Calculated properties

When the aqueous cleavage of the Si-O bond of Si(CH3)F2-OSiH3 (a cluster model of a low-k organosilicate) by HF (3 further explicit waters, etchant at 1 mol/L, associative path) is calculated with ωB97M-V/SMD//B3LYP-D4 (remark: this method missed its lab check), the Δ‡G at 25 °C (greatest increase from the reactants or any preceding local minimum) is 52.0 kJ mol⁻¹, the per-bond log10 TST rate (rate in s⁻¹) for 1 M etchant at T = 25 °C is 3.7 and the log k_2 (Eyring, per bond, k_2 in M⁻¹ s⁻¹, 25 °C, infinite dilution) is 3.7.

We ran ωB97M-V/SMD//B3LYP-D4 on the Ti(OH)3-NHTi(OH)3 + H3O⁺ acid hydrolysis reaction (aq, Ti–N cleavage, cluster model of oxidized Ti nitride surface) (hydrolysis in 1 M etchant with 3 extra explicit solvent waters) (remark: this method missed its lab check; rough, as its top isn't a saddle; the metal has fewer neighbors than in many solids, so may react far more easily than its film; the metal may hold too few waters; ωB97M-V's barriers on metals are below measured ones; forms with a further bridge, which can be much lower, were left out) and found that its Δ‡G at 25 °C (greatest increase from the reactants or any preceding local minimum) is 30.2 kJ mol⁻¹ and its per-bond log10 TST rate (rate in s⁻¹) for 1 M etchant at T = 25 °C is 7.5.

When Si-Si back-bond oxidation of corner Si(OH)-Si on an H-saturated Si10 cluster mimicking a (111) silicon face, by H2O2 and NH3 in water (microsolvated with 3 more H2O, 1 mol/L etchant, pre-formed etchant complex, alternative route, oxidation in several steps) is calculated with r2SCAN-D4/SMD//B3LYP-D4 (remark: this method missed its lab check), the Δ‡G at 25 °C (greatest increase from the reactants or any preceding local minimum) is 39.9 kJ mol⁻¹.

We ran PBE0-D3(BJ)/SMD//B3LYP-D4 on scission of the In-O linkage in In(OH)2(H2O)-OGa(OH)2(H2O), a cluster model for an oxide containing In, Ga, Zn or Sn such as IGZO or ITO, by H3PO4 in water (microsolvated by 3 additional H2O, etchant at 1 M, associative route (new group binds the metal first), not the lowest identified) (remark: this method missed its lab check; the metal has fewer neighbors than in many solids, so may react far more easily than its film; the metal may hold too few waters; ωB97M-V's barriers on metals are below measured ones; forms with a further bridge, which can be much lower, were left out) and found that its Δ‡G at 25 °C (greatest increase from the reactants or any preceding local minimum) is 44.6 kJ mol⁻¹.

We ran ωB97M-V/SMD//B3LYP-D4 on the NH3-facilitated reaction of water with SiH(SiH3)(OH)-SiH3 (a silicon cluster model) that breaks the Si–Si bond in aqueous solution (extra explicit waters: 3, etchant: 1 M, mechanism: associative) (remark: this method missed its lab check) and found that its Δ‡G at 25 °C (greatest increase from the reactants or any preceding local minimum) is 51.8 kJ mol⁻¹, its per-bond log10 TST rate (rate in s⁻¹) for 1 M etchant at T = 25 °C is 3.7 and its log k_2 (Eyring, per bond, k_2 in M⁻¹ s⁻¹, 25 °C, infinite dilution) is 3.7.

When the aqueous InCl2(H2O)-OIn(OH)2(H2O) + HCl reaction (In–O cleavage, In2O3 cluster model) (pathway with the new ligand coordinating to the metal first, 3 additional explicit waters, preformed etchant complex at 1 mol/L) is calculated with r2SCAN-D4/SMD//B3LYP-D4 (remark: this method missed its lab check; the metal has fewer neighbors than in many solids, so may react far more easily than its film; the metal may hold too few waters; ωB97M-V's barriers on metals are below measured ones; forms with a further bridge, which can be much lower, were left out), the Δ‡G at 25 °C (greatest increase from the reactants or any preceding local minimum) is 37.6 kJ mol⁻¹ and the log10 of the pseudo-first-order Eyring rate constant per bond in s⁻¹ at 25 °C and 1 mol/L preassociated etchant is 6.2.

We ran ωB97M-V/C-PCM//B3LYP-D4 on the aqueous-phase hydrolysis of the Ge-Si linkage by water in the GeH2(SiH3)-SiH3 cluster representing SiGe (model with 2 extra explicit waters, reacting directly in pure water without forming an adduct) (remark: this method missed its lab check; ωB97M-V's barriers for Ge and SiGe are far above those from measured etch rates) and found that its Δ‡G at 25 °C (greatest increase from the reactants or any preceding local minimum) is 216.2 kJ mol⁻¹ and its log₁₀(k_TST/s⁻¹) per bond (pure H₂O, 25 °C) is -25.1.

We ran LC-ωPBE-D3(BJ)/SMD//B3LYP-D4 on H3PO4 etching of the Sn-O bond of the Sn(OH)3-OGa(OH)2(H2O) cluster (model of an In, Ga, Zn or Sn oxide, e.g. IGZO or ITO) in water (3 additional explicit water molecules, 1 M etchant, pathway in which the metal first binds the incoming group) (remark: this method missed its lab check; a lower path may exist; the metal has fewer neighbors than in many solids, so may react far more easily than its film; the metal may hold too few waters; ωB97M-V's barriers on metals are below measured ones; forms with a further bridge, which can be much lower, were left out) and found that its Δ‡G at 25 °C (greatest increase from the reactants or any preceding local minimum) is 67.0 kJ mol⁻¹ and its per-bond log10 TST rate (rate in s⁻¹) for 1 M etchant at T = 25 °C is 1.1.